When BaLaIn4 (F-43m) is calculated with r2SCAN meta-GGA, the bare plasma frequency ωpl is 3.81 eV, the rms Fermi velocity ⟨v_F²⟩^(1/2) is 5.84 ×10⁵ m/s and the λ × ρ0 is 20.8 ×10⁻¹⁶ Ω m².

When rock-salt PrP is calculated with r²SCAN+rVV10, the bare plasma frequency ωpl is 1.79 eV, the rms Fermi velocity ⟨v_F²⟩^(1/2) is 6.24 ×10⁵ m/s and the λ × ρ0 is 97.8 ×10⁻¹⁶ Ω m².

When strontium platinum indium arsenide (Sr2Pt4InAs3) (#115) is calculated with r2SCAN meta-GGA, the bare plasma frequency ωpl is 4.16 eV, the rms Fermi velocity ⟨v_F²⟩^(1/2) is 4.89 ×10⁵ m/s, the λ × ρ0 is 14.8 ×10⁻¹⁶ Ω m², the ωp,min is 3.01 eV, the Drude plasma energy (maximum over directions) is 4.63 eV and the resistivity × MFP along the best axis is 12.3 ×10⁻¹⁶ Ω m².

When zirconium niobium ruthenium boride (ZrNb2Ru5B2) (#65) is calculated with r2SCAN meta-GGA, the bare plasma frequency ωpl is 2.55 eV, the rms Fermi velocity ⟨v_F²⟩^(1/2) is 3.75 ×10⁵ m/s, the λ × ρ0 is 30.5 ×10⁻¹⁶ Ω m², the ωp,min is 1.76 eV, the Drude plasma energy (maximum over directions) is 3.42 eV and the resistivity × MFP along the best axis is 18.4 ×10⁻¹⁶ Ω m².

When intermetallic Zr2Ta3Rh (#194) is calculated with r2SCAN meta-GGA, the bare plasma frequency ωpl is 3.36 eV, the rms Fermi velocity ⟨v_F²⟩^(1/2) is 3.85 ×10⁵ m/s, the λ × ρ0 is 17.7 ×10⁻¹⁶ Ω m², the ωp,min is 3.11 eV, the Drude plasma energy (maximum over directions) is 3.80 eV and the resistivity × MFP along the best axis is 13.9 ×10⁻¹⁶ Ω m².

When niobium aluminum carbide (Nb3Al2C) (#213) is calculated with r2SCAN meta-GGA, the bare plasma frequency ωpl is 2.11 eV, the rms Fermi velocity ⟨v_F²⟩^(1/2) is 2.98 ×10⁵ m/s and the λ × ρ0 is 34.8 ×10⁻¹⁶ Ω m².

We ran r2SCAN meta-GGA on cerium palladium germanide (CePd2Ge2) (#139) and found that its bare plasma frequency ωpl is 4.04 eV, its rms Fermi velocity ⟨v_F²⟩^(1/2) is 4.63 ×10⁵ m/s, its λ × ρ0 is 14.9 ×10⁻¹⁶ Ω m², its ωp,min is 3.59 eV, its Drude plasma energy (maximum over directions) is 4.81 eV and its resistivity × MFP along the best axis is 10.6 ×10⁻¹⁶ Ω m².

We ran r2SCAN meta-GGA on intermetallic YAu5 (#189) and found that its bare plasma frequency ωpl is 5.71 eV, its rms Fermi velocity ⟨v_F²⟩^(1/2) is 6.87 ×10⁵ m/s, its λ × ρ0 is 13.0 ×10⁻¹⁶ Ω m², its ωp,min is 5.10 eV, its Drude plasma energy (maximum over directions) is 6.77 eV and its resistivity × MFP along the best axis is 10.2 ×10⁻¹⁶ Ω m².

When intermetallic Sr3Pt2Sn3 (#63) is calculated with r2SCAN meta-GGA, the bare plasma frequency ωpl is 3.22 eV, the rms Fermi velocity ⟨v_F²⟩^(1/2) is 4.28 ×10⁵ m/s, the λ × ρ0 is 22.3 ×10⁻¹⁶ Ω m², the ωp,min is 2.27 eV, the Drude plasma energy (maximum over directions) is 4.17 eV and the resistivity × MFP along the best axis is 13.6 ×10⁻¹⁶ Ω m².

When Pd4GaSi (Pnma) is calculated with r2SCAN meta-GGA, the bare plasma frequency ωpl is 4.60 eV, the rms Fermi velocity ⟨v_F²⟩^(1/2) is 6.14 ×10⁵ m/s, the λ × ρ0 is 15.2 ×10⁻¹⁶ Ω m², the ωp,min is 3.95 eV, the Drude plasma energy (maximum over directions) is 5.42 eV and the resistivity × MFP along the best axis is 11.1 ×10⁻¹⁶ Ω m².

When SrCuZn (P-6m2) is calculated with r2SCAN meta-GGA, the bare plasma frequency ωpl is 5.78 eV, the rms Fermi velocity ⟨v_F²⟩^(1/2) is 7.56 ×10⁵ m/s, the λ × ρ0 is 12.3 ×10⁻¹⁶ Ω m², the ωp,min is 4.71 eV, the Drude plasma energy (maximum over directions) is 6.25 eV and the resistivity × MFP along the best axis is 10.8 ×10⁻¹⁶ Ω m².

When intermetallic Zr2V3Co (#38) is calculated with r2SCAN meta-GGA, the bare plasma frequency ωpl is 1.98 eV, the rms Fermi velocity ⟨v_F²⟩^(1/2) is 1.66 ×10⁵ m/s, the λ × ρ0 is 22.2 ×10⁻¹⁶ Ω m², the ωp,min is 1.61 eV, the Drude plasma energy (maximum over directions) is 2.19 eV and the resistivity × MFP along the best axis is 18.5 ×10⁻¹⁶ Ω m².